Simulation summary

Compound	Method	Distance to the nearest Pt atom (at the step's foot) [Å]	Bader charge (at the step's foot) [e]	Magnitude of its Hirshfeld spin moment (at the step's foot) [μB]
single magnesium adatom at the B-type step edge, with its triangular microfacet, on platinum (111)	GGA-PBEsol	2.58	1.48	0.00